Simulation summary

Task: estimate the r2SCAN ΔSCF result for an O atom (of a hydroxyl; neighbours Zn at 1.99 Å (which has 4 O), In at 2.18 Å (6 O), Zn at 2.31 Å (5 O); H at 0.978 Å; 0.98 Å from the defect) at interstitial H (charge +1; as a hydroxyl; nearest metals Zn at 2.3 Å, In at 2.5 Å, Zn at 2.6 Å, Ga at 2.6 Å and Zn at 2.8 Å) in non-crystalline InGaZnO4 (remark: a learned potential made the glass; without the cell's charged background, about 0.2 eV higher per unit of positive charge).
Answer: core-level O 1s binding-energy shift (relative to its element's mean in the defect-free film) 1.25 eV

Q: What does HSE06 ΔSCF on r2SCAN+rVV10 geometries give for an O atom (bonded to C and Si, and to Hf of the surface; one of 2 alike) of intact adsorbed Si(OEt)4 on hydroxylated monoclinic HfO2(-111) surface (2.3 terminal OH/nm², 2.3 bridging OH/nm²) (coverage 0.76 × 10¹⁴ cm⁻²) (remark: not checked against measurements)?
A: The core-level O 1s binding-energy shift (relative to O bonded to C and Si in gaseous Si(OEt)4) is -0.81 eV.

Task: estimate the r2SCAN ΔSCF result for an O atom (neighbours In at 2.12 Å (which has 5 O), In at 2.15 Å (5 O), In at 2.24 Å (4 O), In at 2.43 Å (5 O); 2.59 Å from the defect) at interstitial H (charge -1; as H on metal; nearest metals In at 1.9 Å, In at 1.9 Å, In at 2.6 Å, In at 2.6 Å and In at 3.8 Å) in non-crystalline In2O3 (remark: not checked against measurements; a learned potential made the glass; usually not the lowest form at this charge; without the cell's charged background, about 0.2 eV higher per unit of positive charge).
Answer: core-level O 1s binding-energy shift (relative to its element's mean in the defect-free film) -0.02 eV

Q: What does r2SCAN ΔSCF give for an O atom (neighbours In at 2.14 Å (which has 6 O), In at 2.16 Å (5 O), In at 2.16 Å (6 O), In at 2.32 Å (6 O)) in non-crystalline In-Zn oxide of metal composition In:Zn = 5:1 (sample 1, generated by quenching, no defect introduced) (remark: not checked against measurements; a learned potential made the glass)?
A: The core-level O 1s binding-energy shift (relative to its element's mean in the defect-free film) is 0.28 eV.

Q: What does HSE06 ΔSCF on r2SCAN geometries give for a hydroxyl's O at an O vacancy holding two H (charge +2) in amorphous In-Ga-Zn-O (In:Ga:Zn = 1:3:2) (remark: a learned potential made the glass; without the cell's charged background, about 0.2 eV higher per unit of positive charge; some sites include a lasting rearrangement of the glass)?
A: The core-level O 1s binding-energy shift (relative to its element's mean in the defect-free film, mean over 6 sites) is 1.68 eV, the core-level O 1s binding-energy shift (relative to its element's mean in the defect-free film, lowest of 6 sites) is 1.03 eV and the core-level O 1s binding-energy shift (relative to its element's mean in the defect-free film, highest of 6 sites) is 2.38 eV.

Q: What does HSE06 ΔSCF on r2SCAN geometries give for a hydroxyl's O at interstitial H (charge +1) in amorphous In-Ga-Zn oxide (In:Ga:Zn = 1:3:6) (remark: a learned potential made the glass; without the cell's charged background, about 0.2 eV higher per unit of positive charge; some sites aren't minima in HSE06; some sites include a lasting rearrangement of the glass)?
A: The core-level O 1s binding-energy shift (relative to its element's mean in the defect-free film, mean over 15 sites) is 1.38 eV, the core-level O 1s binding-energy shift (relative to its element's mean in the defect-free film, lowest of 15 sites) is 0.47 eV, the core-level O 1s binding-energy shift (relative to its element's mean in the defect-free film, highest of 15 sites) is 2.11 eV, the core-level O 1s binding-energy shift (relative to its element's mean in the defect-free film, mean over the 3 sites where it's bonded to 1 Ga and 1 Zn) is 1.64 eV, the core-level O 1s binding-energy shift (relative to its element's mean in the defect-free film, mean over the 3 sites where it's bonded to 1 In and 2 Zn) is 1.03 eV and the core-level O 1s binding-energy shift (relative to its element's mean in the defect-free film, mean over the 3 sites where it's bonded to 3 Zn) is 1.55 eV.

Q: What does HSE06 ΔSCF on r2SCAN geometries give for an Ag atom occupying a Si lattice site in alpha-quartz SiO2 [P3_221, no. 154] (charge -1, atom: O with 1 Si at 1.60 Å and 1 Ag at 1.97 Å, 2.0 Å from the defect) (remark: such values missed their lab check)?
A: The core-level O 1s binding-energy shift (relative to the perfect crystal) is -2.88 eV.

Task: estimate the r2SCAN ΔSCF result for Si on Al's site next to interstitial O in α-Al2O3 [R-3c] (charge +1, atom: O with 1 O at 1.42 Å, 1 Si at 1.65 Å and 1 Al at 2.19 Å, part of the defect) (remark: such values missed their lab check).
Answer: core-level O 1s binding-energy shift (relative to the perfect crystal) 1.96 eV, initial-state part of the O 1s shift (relative to the perfect crystal) 2.04 eV and final-state (screening) part of the O 1s shift (relative to the perfect crystal) -0.08 eV

Q: What does HSE06 ΔSCF on r2SCAN geometries give for a pair made of an O atom occupying a N lattice site and a C atom occupying a N lattice site in beta-Si3N4 (charge 0, on the N site with 3 Si at 1.73 to 1.74 Å and the N site with 3 Si at 1.73 Å, atom: O with 3 Si at 1.75 to 1.86 Å, part of the defect) (remark: such values missed their lab check)?
A: The core-level O 1s binding-energy shift (relative to O on N's site at charge +1) is -0.85 eV.

Task: estimate the HSE06 ΔSCF result for an O atom (bonded to 2 Si at 1.64 Å with an angle of 122°; 2.6 Å from the defect's centre; 2.6 Å into the amorphous SiO2 from the interface) at an O vacancy (charge 0; 2.2 Å into the amorphous SiO2 from the interface) in a stack of SiO2 on (111) silicon (remark: atoms' shifts narrowly missed their lab check; one small model of the interface).
Answer: core-level O 1s binding-energy shift (relative to the mean line inside the amorphous SiO2 without the defect) -0.64 eV

Q: What does r2SCAN ΔSCF on r2SCAN+rVV10 geometries give for an O atom (bonded to C and Mo) of intact adsorbed Mo(CO)6 on p(2×2)-O/Ir(111) (0.25 ML, fcc hollow) (coverage 0.98 × 10¹⁴ cm⁻²) (remark: not checked against measurements; partly dissociated, with a bond stretched by over 18%; at best metastable, as a reacted form is lower; a bond of the surface opens)?
A: The core-level O 1s binding-energy shift (relative to O bonded to C in gaseous hexacarbonylmolybdenum, after adding the adsorbate-free surface's work function) is -1.42 eV, the initial-state part of the O 1s shift (relative to O bonded to C in gaseous hexacarbonylmolybdenum, after adding the adsorbate-free surface's work function) is 0.79 eV and the final-state (screening) part of the O 1s shift (relative to O bonded to C in gaseous hexacarbonylmolybdenum, after adding the adsorbate-free surface's work function) is -2.21 eV.

Q: What does LAK ΔSCF on r2SCAN geometries give for an O atom (neighbours In at 2.09 Å (which has 5 O), In at 2.09 Å (5 O), In at 2.15 Å (6 O); 2.42 Å from the defect) at an O vacancy (charge +2; the missing O was bonded to 3 In and 1 Ga; nearest metals Ga at 2.0 Å, In at 2.3 Å, In at 2.5 Å, In at 2.7 Å and In at 3.3 Å) in non-crystalline In-Ga oxide of metal composition In:Ga = 1:1 (remark: not checked against measurements; a learned potential made the glass; without the cell's charged background, about 0.2 eV higher per unit of positive charge)?
A: The core-level O 1s binding-energy shift (relative to its element's mean in the defect-free film) is -0.16 eV.

Q: What does r2SCAN ΔSCF on r2SCAN+rVV10 geometries give for an O atom (in O2S; bonded to S) of reacted SO2 (inserted into a surface Si-Si bond) on Si(100)-(2×1) with the dangling bond of every dimer atom saturated by one H (coverage 0.85 × 10¹⁴ cm⁻²) (remark: not checked against measurements; other products may be lower)?
A: The core-level O 1s binding-energy shift (relative to O bonded to S in gaseous SO2) is -4.61 eV, the initial-state part of the O 1s shift (relative to O bonded to S in gaseous SO2) is -2.01 eV and the final-state (screening) part of the O 1s shift (relative to O bonded to S in gaseous SO2) is -2.60 eV.

Q: What does r2SCAN ΔSCF on HSE06 geometries give for an O atom (bonded to 1 Ga at 1.85 Å and 2 Zn at 1.90 to 1.95 Å; 4.6 Å from the defect's centre; 1.7 Å into the amorphous InGaZnO4 from the interface) at an O vacancy with added N (charge -1; 2.5 Å into the amorphous InGaZnO4 from the interface) in a stack of a-Al2O3 on a-InGaZnO4 (remark: atoms' shifts narrowly missed their lab check; one small model of the interface; includes a wider rearrangement of the stack)?
A: The core-level O 1s binding-energy shift (relative to the mean line inside the amorphous InGaZnO4 without the defect) is -0.69 eV.

Task: estimate the r2SCAN ΔSCF result for an O atom (bonded to 1 B at 1.38 Å and 2 Hf at 2.15 to 2.26 Å; bonded to the added B; 3.5 Å into the amorphous HfO2 from the electrode's outer plane) at interstitial B (2.4 Å into the amorphous HfO2 from the electrode's outer plane) in a stack of amorphous HfO2 film with TiN(001) top and bottom electrodes and 5.2 × 10¹⁴ cm⁻² of extra oxygen (remark: atoms' shifts narrowly missed their lab check; one small model of the interface; the stack has a lower, rebuilt form; includes a wider rearrangement of the stack; the shift's zero is unsure by a few tenths of an eV).
Answer: core-level O 1s binding-energy shift (relative to the mean line 3 to 5.5 Å from the metal in the amorphous HfO2 without the defect) 1.42 eV

Q: What does PBEsol ΔSCF on HSE06 geometries give for an O atom (bonded to 2 Si at 1.62 to 1.73 Å with an angle of 153°; 1.7 Å from the defect's centre; at the Si/SiO2 interface at the channel's upper face) at a Si dangling bond (backed by two Si and one O) (charge -1; 0.2 Å into the Si from the Si/SiO2 interface at the channel's upper face) in a stack of Si(001)-supported HfO2/SiO2 containing La dopants (remark: atoms' shifts narrowly missed their lab check; one small model of the interface)?
A: The core-level O 1s binding-energy shift (relative to the same atom without the defect) is -0.92 eV, the initial-state part of the O 1s shift (relative to the same atom without the defect) is -0.72 eV and the final-state (screening) part of the O 1s shift (relative to the same atom without the defect) is -0.20 eV.